{"compound": "HfMo6S14I4Br2Cl6", "space_group": "C2/m", "method": "r²SCAN+D4", "net spin moment [μB/atom]": 0.00}
{"compound": "Rh2SnTe", "space_group": "P21/c", "method": "r²SCAN+rVV10", "net spin moment [μB/atom]": 0.00}
{"compound": "Bi7CuIn4Ta3ReO28", "space_group": "P1", "method": "HSE06 hybrid DFT", "net spin moment [μB/atom]": 0.00}
{"compound": "Hf4PdCu", "space_group": "P4/mmm", "method": "r²SCAN+rVV10", "net spin moment [μB/atom]": 0.00}
{"compound": "Au2Mo4S9", "space_group": "P21", "method": "HSE06+D3", "net spin moment [μB/atom]": 0.00}
{"compound": "La2C", "space_group": "R-3m", "method": "r²SCAN+rVV10", "net spin moment [μB/atom]": 0.00}
{"compound": "Sc2Th2O7", "space_group": "Fd-3m", "method": "r2SCAN meta-GGA", "net spin moment [μB/atom]": 0.00}
{"compound": "CaGd2Mg2Si3O12", "space_group": "I41/acd", "method": "r2SCAN meta-GGA", "remark": "the magnetic order is undecided", "net spin moment [μB/atom]": 0.00}
{"compound": "LaRh2Al3", "space_group": "Cmcm", "method": "r2SCAN meta-GGA", "net spin moment [μB/atom]": 0.00}
{"compound": "RaAg2SnS4", "space_group": "I222", "method": "r2SCAN meta-GGA", "net spin moment [μB/atom]": 0.00}
{"compound": "Zr10Ta7C16O2", "space_group": "P-3m1", "method": "r2SCAN meta-GGA", "net spin moment [μB/atom]": 0.00}
{"compound": "Os3Ge3As4", "space_group": "Im-3m", "method": "r²SCAN+rVV10", "net spin moment [μB/atom]": 0.00}
{"compound": "La3Ni2RhZn3", "space_group": "P-62m", "method": "r2SCAN meta-GGA", "net spin moment [μB/atom]": 0.00}
{"compound": "Ag15ZnSiP15N32", "space_group": "I-4", "method": "r²SCANh", "net spin moment [μB/atom]": 0.00}
{"compound": "SrCa3GeSi", "space_group": "P21/m", "method": "HSE06 hybrid DFT", "net spin moment [μB/atom]": 0.00}
{"compound": "WCoRu2", "space_group": "Cmcm", "method": "r2SCAN meta-GGA", "net spin moment [μB/atom]": 0.00}
{"compound": "KCuPtS3", "space_group": "Cmcm", "method": "r2SCAN meta-GGA", "net spin moment [μB/atom]": 0.00}
{"compound": "BaPtZn", "space_group": "P4/nmm", "method": "r2SCAN meta-GGA", "net spin moment [μB/atom]": 0.00}
{"compound": "AgHg(BF4)F6", "space_group": "R-3", "method": "r²SCAN+rVV10", "net spin moment [μB/atom]": 0.00}
{"compound": "Ni13Pt8Si2B6", "space_group": "Fm-3m", "method": "r2SCAN meta-GGA", "remark": "the magnetic order is undecided", "net spin moment [μB/atom]": 0.00}
{"compound": "W2Mo7Se4S62", "space_group": "C2", "method": "HSE06+D3", "net spin moment [μB/atom]": 0.00}
{"compound": "LaAsS", "space_group": "Pnma", "method": "r2SCAN meta-GGA", "net spin moment [μB/atom]": 0.00}
{"compound": "CuAu-ordered In0.5Ga0.5Sb", "method": "r²SCAN+rVV10", "net spin moment [μB/atom]": 0.00}
{"compound": "CdMnO2", "space_group": "R-3m", "method": "r²SCAN+U", "net spin moment [μB/atom]": 0.00}
{"compound": "In2Ti2Nb2N3", "space_group": "R-3m", "method": "r2SCAN meta-GGA", "net spin moment [μB/atom]": 0.00}
{"compound": "La3SbTe3", "space_group": "R3c", "method": "DFT (PBEsol)", "net spin moment [μB/atom]": 0.00}
{"compound": "Bi2CrO4(SeO4)2", "space_group": "C2/c", "method": "r²SCAN+rVV10", "net spin moment [μB/atom]": 0.00}
{"compound": "Fe3Si", "space_group": "Pm-3n", "method": "r2SCAN meta-GGA", "net spin moment [μB/atom]": 1.90, "observed": "Fe3Si (D0_3, Fm-3m): saturation moment per atom 1.15 μB (polycrystal, 300 K, MPMS magnetometry)"}
{"compound": "NaLi2Ti4Nb4Ga9", "space_group": "P4/nmm", "method": "r²SCAN+rVV10", "net spin moment [μB/atom]": 0.00}
{"compound": "TlRaBiTeO6", "space_group": "F-43m", "method": "r²SCAN+rVV10", "net spin moment [μB/atom]": 0.00}
{"compound": "ZnSnTeO6", "space_group": "Pbcn", "method": "HSE06 hybrid DFT", "net spin moment [μB/atom]": 0.00}
{"compound": "ordered In0.8Ga0.2As", "space_group": "I-4", "method": "HSE06 hybrid DFT", "net spin moment [μB/atom]": 0.00}